crystal  system  theory  zero-point energy [eV]
gaseous ZrCl2(NMe2)⁻  singlet, anion of: dichloro(dimethylamido)zirconium  ωB97X-D3(BJ)  2.262